Crystal & Space group & Functional & CIE 1976 lightness & Color coordinate a* & b* value & Metric chroma C*_ab \\
\hline
MnBa2S4 & I4/mmm & r2SCAN+rVV10 & 59 & 1 & -10 & 10 \\